Calculations on BeCs2Rb2Sb2 [#166] with r²SCAN+rVV10 shifted to the HSE06 gap yield a calculated energy difference ΔE (absorption onset minus band gap) of 0.58 eV, a photon energy at which the direct absorption coefficient reaches 10 μm⁻¹ of 2.35 eV, an absorption coefficient at 589 nm from direct transitions of 1.0 per μm and a η_max of an ideal 0.5 μm thick solar cell (direct transitions only) of 15.2 %.

With r²SCAN+rVV10 shifted to the HSE06 gap, we obtain for HNbSTe [#160] a calculated energy difference ΔE (absorption onset minus band gap) of 0.85 eV, a photon energy at which the direct absorption coefficient reaches 10 μm⁻¹ of 2.57 eV, an absorption coefficient at 589 nm from direct transitions of 0.00 per μm and a η_max of an ideal 0.5 μm thick solar cell (direct transitions only) of 7.5 %.

Calculations on AtFPb [#129] with r²SCAN+rVV10 shifted to the HSE06 gap yield a calculated energy difference ΔE (absorption onset minus band gap) of 0.69 eV, a photon energy at which the direct absorption coefficient reaches 10 μm⁻¹ of 3.52 eV, an absorption coefficient at 589 nm from direct transitions of 0.00 per μm and a η_max of an ideal 0.5 μm thick solar cell (direct transitions only) of 4.9 %.

With r²SCAN+rVV10 shifted to the HSE06 gap, we obtain for Rb2NaBP2 [C2/m] a calculated energy difference ΔE (absorption onset minus band gap) of 0.27 eV, a photon energy at which the direct absorption coefficient reaches 10 μm⁻¹ of 2.94 eV, an absorption coefficient at 589 nm from direct transitions of 0.00 per μm and a η_max of an ideal 0.5 μm thick solar cell (direct transitions only) of 7.5 %.

Calculations on Au2P4Sr [#70] with r²SCAN shifted to the HSE06 gap yield a calculated energy difference ΔE (absorption onset minus band gap) of 0.88 eV, a photon energy at which the direct absorption coefficient reaches 10 μm⁻¹ of 2.03 eV, an absorption coefficient at 589 nm from direct transitions of 13 per μm and a η_max of an ideal 0.5 μm thick solar cell (direct transitions only) of 5.0 %.

Calculations on GaPBr [R-3m] with r²SCAN+rVV10 shifted to the HSE06 gap yield a calculated energy difference ΔE (absorption onset minus band gap) of 1.10 eV, a photon energy at which the direct absorption coefficient reaches 10 μm⁻¹ of 3.37 eV, an absorption coefficient at 589 nm from direct transitions of 0.16 per μm and a η_max of an ideal 0.5 μm thick solar cell (direct transitions only) of 8.7 %.

With r²SCAN+rVV10 shifted to the HSE06 gap, we obtain for Tl2SeBr4Cl2 [I4/mmm] a calculated energy difference ΔE (absorption onset minus band gap) of 0.31 eV, a photon energy at which the direct absorption coefficient reaches 10 μm⁻¹ of 2.82 eV, an absorption coefficient at 589 nm from direct transitions of 0.00 per μm and a η_max of an ideal 0.5 μm thick solar cell (direct transitions only) of 7.6 %.

With r²SCAN+rVV10 shifted to the HSE06 gap, we obtain for Ge4SSe3 [#2] a calculated energy difference ΔE (absorption onset minus band gap) of 0.48 eV, a photon energy at which the direct absorption coefficient reaches 10 μm⁻¹ of 2.22 eV, an absorption coefficient at 589 nm from direct transitions of 6.8 per μm and a η_max of an ideal 0.5 μm thick solar cell (direct transitions only) of 22.0 %.

Calculations on Rb2Pb2AsP [P3m1] with r²SCAN+rVV10 shifted to the HSE06 gap yield a calculated energy difference ΔE (absorption onset minus band gap) of 0.16 eV, a photon energy at which the direct absorption coefficient reaches 10 μm⁻¹ of 1.71 eV, an absorption coefficient at 589 nm from direct transitions of 19 per μm and a η_max of an ideal 0.5 μm thick solar cell (direct transitions only) of 22.4 %.

Calculations on Cl6KNp [#163] with r²SCAN+rVV10 shifted to the HSE06 gap yield a calculated energy difference ΔE (absorption onset minus band gap) of 0.25 eV, a photon energy at which the direct absorption coefficient reaches 10 μm⁻¹ of 3.71 eV, an absorption coefficient at 589 nm from direct transitions of 0.00 per μm and a η_max of an ideal 0.5 μm thick solar cell (direct transitions only) of 4.0 %.

With r²SCAN+rVV10 shifted to the HSE06 gap, we obtain for Br8MgSn3 [#21] a calculated energy difference ΔE (absorption onset minus band gap) of 0.05 eV, a photon energy at which the direct absorption coefficient reaches 10 μm⁻¹ of 2.05 eV, an absorption coefficient at 589 nm from direct transitions of 12 per μm and a η_max of an ideal 0.5 μm thick solar cell (direct transitions only) of 25.8 %.

With r²SCAN shifted to the HSE06 gap, we obtain for C2CuNa [#123] a calculated energy difference ΔE (absorption onset minus band gap) of 0.72 eV, a photon energy at which the direct absorption coefficient reaches 10 μm⁻¹ of 2.90 eV, an absorption coefficient at 589 nm from direct transitions of 0.00 per μm and a η_max of an ideal 0.5 μm thick solar cell (direct transitions only) of 6.3 %.

With r²SCAN+rVV10 shifted to the HSE06 gap, we obtain for As2CuK5 [#194] a calculated energy difference ΔE (absorption onset minus band gap) of 0.65 eV, a photon energy at which the direct absorption coefficient reaches 10 μm⁻¹ of 2.19 eV, an absorption coefficient at 589 nm from direct transitions of 7.9 per μm and a η_max of an ideal 0.5 μm thick solar cell (direct transitions only) of 18.4 %.

With r²SCAN shifted to the HSE06 gap, we obtain for Ag2PRbS3Se [#8] a calculated energy difference ΔE (absorption onset minus band gap) of 1.10 eV, a photon energy at which the direct absorption coefficient reaches 10 μm⁻¹ of 3.38 eV, an absorption coefficient at 589 nm from direct transitions of 0.00 per μm and a η_max of an ideal 0.5 μm thick solar cell (direct transitions only) of 2.3 %.

With r²SCAN+U shifted to the HSE06 gap, we obtain for AgF9Ni2Rb3 [#12] a calculated energy difference ΔE (absorption onset minus band gap) of 0.01 eV, a photon energy at which the direct absorption coefficient reaches 10 μm⁻¹ of 2.37 eV, an absorption coefficient at 589 nm from direct transitions of 4.5 per μm and a η_max of an ideal 0.5 μm thick solar cell (direct transitions only) of 23.2 %.

With r²SCAN+rVV10 shifted to the HSE06 gap, we obtain for KSeTeY [#160] a calculated energy difference ΔE (absorption onset minus band gap) of 0.95 eV, a photon energy at which the direct absorption coefficient reaches 10 μm⁻¹ of 3.12 eV, an absorption coefficient at 589 nm from direct transitions of 0.00 per μm and a η_max of an ideal 0.5 μm thick solar cell (direct transitions only) of 2.6 %.

With r²SCAN+rVV10 shifted to the HSE06 gap, we obtain for HgK2Se4Sn [#121] a calculated energy difference ΔE (absorption onset minus band gap) of 0.07 eV, a photon energy at which the direct absorption coefficient reaches 10 μm⁻¹ of 2.86 eV, an absorption coefficient at 589 nm from direct transitions of 0.00 per μm and a η_max of an ideal 0.5 μm thick solar cell (direct transitions only) of 11.8 %.

Calculations on GaGeNSr2 [#11] with r²SCAN shifted to the HSE06 gap yield a calculated energy difference ΔE (absorption onset minus band gap) of 0.87 eV, a photon energy at which the direct absorption coefficient reaches 10 μm⁻¹ of 1.46 eV, an absorption coefficient at 589 nm from direct transitions of 30 per μm and a η_max of an ideal 0.5 μm thick solar cell (direct transitions only) of 7.1 %.

With r²SCAN shifted to the HSE06 gap, we obtain for Cd2NpO8Rh [#65] a calculated energy difference ΔE (absorption onset minus band gap) of 0.36 eV, a photon energy at which the direct absorption coefficient reaches 10 μm⁻¹ of 2.55 eV, an absorption coefficient at 589 nm from direct transitions of 0.89 per μm and a η_max of an ideal 0.5 μm thick solar cell (direct transitions only) of 16.4 %.

With r²SCAN shifted to the HSE06 gap, we obtain for CdKPbRb [#40] a calculated energy difference ΔE (absorption onset minus band gap) of 0.27 eV, a photon energy at which the direct absorption coefficient reaches 10 μm⁻¹ of 1.40 eV, an absorption coefficient at 589 nm from direct transitions of 79 per μm and a η_max of an ideal 0.5 μm thick solar cell (direct transitions only) of 6.3 %.

With r²SCAN shifted to the HSE06 gap, we obtain for Li2TlAsS4 [I-42m] a calculated energy difference ΔE (absorption onset minus band gap) of 0.21 eV, a photon energy at which the direct absorption coefficient reaches 10 μm⁻¹ of 3.75 eV, an absorption coefficient at 589 nm from direct transitions of 0.00 per μm and a η_max of an ideal 0.5 μm thick solar cell (direct transitions only) of 11.9 %.

Calculations on Cu4Zr7S16 [R3m] with r²SCAN shifted to the HSE06 gap yield a calculated energy difference ΔE (absorption onset minus band gap) of 0.09 eV, a photon energy at which the direct absorption coefficient reaches 10 μm⁻¹ of 1.97 eV, an absorption coefficient at 589 nm from direct transitions of 11 per μm and a η_max of an ideal 0.5 μm thick solar cell (direct transitions only) of 29.7 %.

With r²SCAN+rVV10 shifted to the HSE06 gap, we obtain for Ag2Br8Se [#2] a calculated energy difference ΔE (absorption onset minus band gap) of 0.25 eV, a photon energy at which the direct absorption coefficient reaches 10 μm⁻¹ of 2.05 eV and a η_max of an ideal 0.5 μm thick solar cell (direct transitions only) of 21.3 %.

Calculations on Bi7Cs3Se12 [#8] with r²SCAN+rVV10 shifted to the HSE06 gap yield a calculated energy difference ΔE (absorption onset minus band gap) of 0.44 eV, a photon energy at which the direct absorption coefficient reaches 10 μm⁻¹ of 2.21 eV, an absorption coefficient at 589 nm from direct transitions of 6.5 per μm and a η_max of an ideal 0.5 μm thick solar cell (direct transitions only) of 24.2 %.